* monoclinic N2 Na2 O5 (C2), no spin: DFT-r2SCAN ΔH_f -0.9 eV per atom
* Cu4Al6P16S (Fd-3m): r2SCAN+rVV10 shear modulus of elasticity 36 GPa, Young's modulus (Y) 95 GPa